Simulation summary

| compound | symmetry | system | functional | remark | result |
|---|---|---|---|---|---|
| orthorhombic Rh3Mg2Si | Cmmm | Si_Mg× (next to 2 Mg, 8 Rh and 4 Si), 36-atom cell, chemical potentials of the pure elements | DFT (r2SCAN) | - | defect formation energy -0.75 eV |
| monoclinic Bi2Au3Cd5Pd8 | Cm | - | DFT (r2SCAN) | - | density of states within about 0.4 eV of the Fermi level 0.369 states/eV per atom; energy of mixing from Pd4Au4Bi and Pd4Cd4Bi in the I4/mmm structure -43.01 meV/atom |
| tetragonal AlAg6Mg | P4/mmm | Mg_Al×, supercell size: 32 atoms | GAM | - | density of states within about 0.4 eV of the Fermi level 0.282 states/eV per atom |
| monoclinic SnSc5Te5(100) slab | C2/m | film 6.1 angstroms in thickness | HSE12s | - | density of states within about 0.2 eV of the Fermi level 0.318 states/eV per atom |
| tetragonal Mo7Ti | P4/mmm | - | r2SCAN+D3(BJ)-ATM | - | density of states within about 0.4 eV of the Fermi level 0.515 states/eV per atom |
| monoclinic In4Zn2Se7S | Pm | - | rev-vdW-DF2 | - | volume 26.2 Å³/atom |
| hexagonal MoNb2Zr3N6 | P-6m2 | W_Nb, 1 in every 8 substituted | BEEF-vdW | doubtful: it includes the strain energy of another functional's geometry | substitution energy 2.11 eV |
| MgCuP | P63mc | (10-10) surface, 6.8 Å film | hybrid DFT (HSE06) | - | calculated smallest direct gap 1.069 eV |
| tetragonal ZnFr2F4 | I4/mmm | S_F (next to 1 Zn), 1 in every 20 substituted | GAM | doubtful: it includes the strain energy of another functional's geometry | substitution energy 5.36 eV |
| ordered PtS0.75Se1.25 | - | sheet | HISS | doubtful | ionization energy 6.57 eV |
| trigonal TiHfN(11-20) slab | P3m1 | film 6.2 angstroms in thickness | SOGGA | doubtful: it includes the strain energy of another functional's geometry | surface energy 2.58 J/m2 |
| scandium thiophosphate | - | V_S× (site 4 of 4) in a sheet, supercell size: 36 atoms | DFT (PBEsol) | - | calculated widest gap near the Fermi level 1.538 eV; calculated gap between filled and empty levels 1.538 eV |
| triclinic WNbHf2C4 | P-1 | - | HISS | - | density of states within about 0.4 eV of the Fermi level 0.244 states/eV per atom |
| CdMg4ZnTe6 | Cm | - | DFT (r2SCAN) | - | mean electron mass 0.20 m_e |
| CaBa2TeO6 | - | (110) film, thickness ≈ 12 Å, Se substituted for the outermost O | SCAN+rVV10 | - | electron affinity 3.97 eV |
| rhombohedral Hf2MgC(11-20) slab | R3m | film 8.1 angstroms in thickness | hybrid DFT (HSE06) | doubtful: it includes the strain energy of another functional's geometry | surface energy 2.08 J/m2 |
| AuAl | I4/mcm | (110) surface, 12.3 Å film | PBEsol+D3(BJ) | doubtful: it includes the strain energy of another functional's geometry | surface energy 1.06 J/m2 |
| tetragonal Zn2Cd2SeTe3 | P-4m2 | Sb_Te (next to 2 Cd and 2 Zn), 1 in every 12 substituted | hybrid DFT (HSE06) | - | substitution energy 1.86 eV |
| orthorhombic Al3PtRu2(100) slab | Cmmm | film 8.4 angstroms in thickness | DFT (r2SCAN) | - | work function 4.85 eV |
| palladium selenite | - | H_O (3-fold site) in a sheet, 1 in every 18 substituted | HSE03 | doubtful | electron affinity 4.60 eV |
| Sr2MgPd4Si3 | P-4m2 | neutral Si-on-Pd antisite (site 1 of 3), 40-atom cell, from the pure elements | SevenNet-l3i5 (machine-learned potential) | - | defect formation energy 0.93 eV |
| orthorhombic Y2CaSe4 | Imma | Bi_Se (4-fold site), 1 in every 32 substituted | DFT (r2SCAN) | - | net spin moment of the cell 1 μB; largest spin moment on one atom 0.424 μB |
| orthorhombic Zr2HfO | Pnna | V_O×, supercell size: 32 atoms | DFT-LDA | - | density of states within about 0.4 eV of the Fermi level 0.658 states/eV per atom |
| WAl5 | P6322 | Fe substituting for W, 1 in 6 | r2SCAN+rVV10 | - | density of states within about 0.4 eV of the Fermi level 0.228 states/eV per atom |
| D019 Co3W | P6_3/mmc | Sr_W, 1 in every 6 substituted | BEEF-vdW | - | density of states within about 0.4 eV of the Fermi level 1.047 states/eV per atom; spin polarisation near the Fermi level -14.84 %; net spin moment of the cell 6.638 μB; largest spin moment on one atom 0.499 μB |
| Hf4ZrSe6Te4 | P3m1 | - | DFT (r2SCAN) | - | density of states within about 0.4 eV of the Fermi level 0.171 states/eV per atom |
| TaAsSe | Immm | - | r2SCAN+SOC | - | density of states within about 0.4 eV of the Fermi level 0.455 states/eV per atom |
| double perovskite WNiCa2O6(010) slab | - | film 11.0 angstroms in thickness | DFT (r2SCAN) | - | ionization energy 5.39 eV |
| orthorhombic ordered AlP0.6Sb0.4 | Imm2 | - | DFT (PBEsol) | - | energy of formation -0.35 eV/atom |
| tetragonal SnSc2O2 | I4/mmm | - | rVV10 | - | density of states within about 0.2 eV of the Fermi level 0.215 states/eV per atom; shear modulus (Hill average) 27.71 GPa; Young's modulus (Hill average) 73.62 GPa; elastic constant C11 143.8 GPa; elastic constant C12 72.17 GPa; elastic constant C13 30.78 GPa |
| orthorhombic UPO4Cl | Cmcm | - | MS-PBEl | doubtful: it includes the strain energy of another functional's geometry | energy of formation -2.40 eV/atom |
| scheelite-type lutetium orthophosphate(001) slab | - | film 8.2 angstroms in thickness | DFT (r2SCAN) | - | electron affinity 1.95 eV |